Computed values

Nb(110) with a terrace F coverage of 7.3 nm⁻², etch step *NbOF + *F → NbOF2(g) (the Nb is an adatom, and takes F from the terrace), simulation cell with a 1.23 nm² cross-section parallel to the surface | r2SCAN+rVV10 (remark: a structure isn't fully relaxed; its electronic state is in doubt) | Bader charge of the reacting Nb atom at the transition state: 1.44 e